Computed values

tetragonal pentatantalum trisilicide ((110) biaxial strain, ε = +1%) was studied in DFT-r2SCAN, where its theoretical band gap equals 0.00 eV. In experiments on unstrained Ta5Si3 (I4/mcm), the band gap is 0 eV (metallic, no gap). Within DFT-PBE, TiSiN (space group I4₁md, no. 109) is found to have a theoretical band gap of 0.00 eV. Within DFT-HSE06, ordered Cd₀.₅Hg₀.₅S₀.₅Te₀.₅ (space group R3m, no. 160) ((0001) biaxial strain, ε = +3%) is found to have a theoretical band gap of 0.23 eV. Ga3Al3PSb5 (space group P3m1) was studied in DFT-PBE, where its theoretical band gap equals 0.00 eV. Within mBJ, ZrGeSi₄N₈ (space group Pm, no. 6) is found to have a theoretical band gap of 3.34 eV. La2ScAlO6 (space group P4/mmm) (at 4 GPa) was studied in DFT-PBE, where its theoretical band gap equals 3.03 eV. La2ZnVO6 (space group P4/mmm) was studied in DFT-PBEsol, where its theoretical band gap equals 0.00 eV. Ba₂TiTaO₆ (space group P4/mmm, no. 123) ((110) biaxial strain, ε = -1%) was studied in DFT-r2SCAN, where its theoretical band gap equals 0.00 eV.